## SiH adsorbed on Mo(110), supercell area of 1.12 nm²
RPBE//rev-vdW-DF2 results
mean formation energy per adsorbate (0.9 per nm², against SiH4(g) and H2(g)): -1.20 eV
mean formation energy per adsorbate (2.7 per nm², against SiH4(g) and H2(g)): -1.24 eV
mean formation energy per adsorbate (5.3 per nm², against SiH4(g) and H2(g)): -1.23 eV
mean formation energy per adsorbate (8.0 per nm², against SiH4(g) and H2(g)): -1.19 eV
mean formation energy per adsorbate (10.7 per nm², against SiH4(g) and H2(g)): -1.07 eV
mean formation energy per adsorbate (12.5 per nm², against SiH4(g) and H2(g)): -0.89 eV

## adsorbed TiCl4 on bare amorphous HfO2, molecular adsorbate, areal density 0.84 nm⁻²
r²SCAN+rVV10 results
remark: partly dissociated, with a bond stretched by over 18%; one small patch, and a learned potential made the glass
shortest bond from adsorbate Cl to surface Hf: 2.54 Å
shortest bond from adsorbate Ti to surface O: 1.84 Å
largest change in Ti-Cl bond length on adsorption: 0.462 Å